formula  system  method  remark  average effective coordination number (ECN) of calcium atoms  average length of the bonds formed by calcium [Å]  average q_Bader(Ca) [e]  minimum distance between Ca and the oxygen vacancy [Å]  average bond vector change in regions remote from the dopants [Å]
unsupported 6-cation-layer HfO2 (101) slab cleaved from the tetragonal P42/nmc phase  indices based on a 3.6 × 3.6 × 5.2 Å unit cell, no adsorbates, 1 Ca_Hf + 1 V_O per 45 Å² cell, dopants at the slab center  r2SCAN+rVV10  not checked against measurements; the doped film is only metastable  7.6  2.385  1.60  4.07  0.13